r2SCAN run on GaNiV [I4mm, tetragonal], neutral nickel on the vanadium site, 27-atom host supercell finished: mean outward shift of the defect site's first shell of neighbours = -0.011 Å, largest shift of a host atom = 0.053 Å
r2SCAN+D3(BJ) run on CsAgS3 [C2/c] finished: volume = 27.4 Å³/atom
HISS run on MoTaO4 [Cmmm, orthorhombic], (100) facet, 13.9 Å thick finished: density of states within about 0.2 eV of the Fermi level = 0.325 states/eV per atom
SCAN+rVV10 run on GaCoMo [F-43m, cubic], rhenium-for-molybdenum substitution, 1-in-8 replacement finished: calculated gap between filled and empty levels = 0.000 eV
LDA run on Ge2SnSiO8 [Imm2, orthorhombic] finished: hole mass (harmonic mean over directions) = 1.319 m_e
HSE06 run on Zn3AuPt2Y3 [P-62m, hexagonal], (10-10) facet, 12.6 Å thick (remark: doubtful: it includes the strain energy of another functional's geometry) finished: surface energy = 1.52 J/m2
r2SCAN run on CdPb5S6 [C2/m, monoclinic] (remark: doubtful) finished: mean electron effective mass = 0.22 m_e
r2SCAN run on Nb2TaN3 [P2_1/m, monoclinic], carbon-for-nitrogen substitution (next to 2 Nb and 4 Ta), 1-in-12 replacement finished: lattice constant a = 2.975 Å, lattice constant b = 5.573 Å, lattice constant c = 7.875 Å, mean distance from the doped site to its 6 nearest neighbours = 2.204 Å, change in volume per atom = 0.298 %
PBEsol+D3(BJ) run on KCsO [C2/m, monoclinic], (001) facet, 20.3 Å thick (remark: doubtful: it includes the strain energy of another functional's geometry) finished: surface energy = 0.34 J/m2
PET-OMat-S (machine-learned potential) run on AuV4C2S [P-6m2, hexagonal], titanium-for-vanadium substitution (site 2 of 2), 1-in-16 replacement finished: substitution energy = -0.73 eV
r2SCAN+SOC run on PtZr2Mg [P4mm, tetragonal], neutral vacant zirconium site (13-fold site), 32-atom host supercell finished: density of states within about 0.4 eV of the Fermi level = 0.609 states/eV per atom
PBEsol run on CoZr3Si3 [C2/m, monoclinic], neutral vacant zirconium site (8-fold site), 42-atom host supercell finished: density of states within about 0.4 eV of the Fermi level = 0.572 states/eV per atom
MACE-MPA-0 (machine-learned potential) run on WTaB2 [Pm, monoclinic] finished: volume = 10.9 Å³/atom
PBEsol run on InCdCsP2 [C2/m, monoclinic] finished: hole mass (harmonic mean over directions) = 0.747 m_e
PBEsol run on La2MgP2, (100)-oriented slab, thickness t ≈ 12 Å (ordered-cell indices), Sm substitution at the outermost La sites finished: density of states within about 0.2 eV of the Fermi level = 1.668 states/eV per atom, spin polarisation near the Fermi level = 71.23 %, largest spin moment on one atom = 5.656 μB
r2SCAN run on MgTiTa [P4/nmm], W substituting for Ta, 1 in 8 finished: lattice constant a = 3.273 Å, lattice constant c = 10.70 Å, mean distance from the doped site to its 14 nearest neighbours = 2.985 Å, change in volume per atom = -0.606 %
HSE06 run on W2SeTe3 [P-6m2, hexagonal], neutral selenium on the tellurium site (site 2 of 3), 48-atom supercell, referenced to the pure elements (remark: doubtful: it includes the strain energy of another functional's geometry) finished: formation energy = -0.73 eV
r2SCAN run on TiHf5C2N4 [P-3m1, trigonal] finished: density of states within about 0.4 eV of the Fermi level = 0.251 states/eV per atom
PBEsol run on HgMgSrBaN [Pmmm, orthorhombic] finished: density = 6.066 g/cm³, mean distance to the nearest neighbour = 2.621 Å, lattice constant a = 4.151 Å, lattice constant b = 5.491 Å, lattice constant c = 16.72 Å, mean distance from Hg to its 8 nearest neighbours = 3.458 Å
HSE06+D3 run on copper(II) tetracyanidoborate [C2/m, monoclinic], isolated sheet, 1-layer slab finished: calculated band gap = 4.64 eV
BEEF-vdW run on Bi2NiF8, neutral vacant bismuth site in a sheet, 33-atom host supercell finished: net spin moment of the cell = 7 μB, largest spin moment on one atom = 1.840 μB
rVV10 run on orthorhombic copper metagermanate, bismuth-for-germanium substitution, 12.5% Bi doping (remark: not the ground state) finished: net spin moment of the cell = 7 μB, largest spin moment on one atom = 0.601 μB
optB88-vdW run on NiCo2W [P4/mmm, tetragonal], neutral vacant cobalt site, 32-atom host supercell finished: density of states within about 0.4 eV of the Fermi level = 0.888 states/eV per atom
vdW-DF2 run on ZnTa8 [I4/mmm, tetragonal], (100) facet, 9.6 Å thick finished: work function = 4.32 eV
PBEsol run on AlGaZr4 [P4/mcc, tetragonal], neutral vacant aluminum site, 24-atom host supercell finished: density of states within about 0.4 eV of the Fermi level = 1.087 states/eV per atom
HSE06 run on Zn3Mg2STe4 [R3m, rhombohedral], (11-20) facet, 6.4 Å thick finished: calculated band gap = 2.68 eV
HSE12s run on Nb8Rh [I4/mmm] finished: density of states within about 0.4 eV of the Fermi level = 0.761 states/eV per atom
r2SCAN run on Ni4ZrP2 [P4_2/mnm, tetragonal], (001) facet, 3.5 Å thick finished: calculated band gap = 0.00 eV
PET-MAD-S 1.6 (machine-learned potential) run on LaYBi [P4/nmm] finished: shear modulus (Hill average) = 28.01 GPa, Young's modulus (Hill average) = 72.28 GPa, elastic constant C11 = 86.69 GPa, elastic constant C12 = 53.00 GPa, elastic constant C13 = 30.24 GPa, elastic constant C33 = 116.4 GPa
r2SCAN run on Cu4Au [Immm, orthorhombic], (010) facet, 3.5 Å thick finished: mean distance to the nearest neighbour = 2.438 Å, distance between the film's outermost nuclei = 2.753 Å, shortest distance between two atoms = 2.394 Å
r2SCAN run on Ga3In5P8 [P1, triclinic], lead-for-indium substitution (site 1 of 5), 1-in-10 replacement finished: substitution energy = 1.83 eV
HISS run on Rh3ScY2 [Cmmm, orthorhombic], (100) facet, 9.4 Å thick finished: work function = 3.71 eV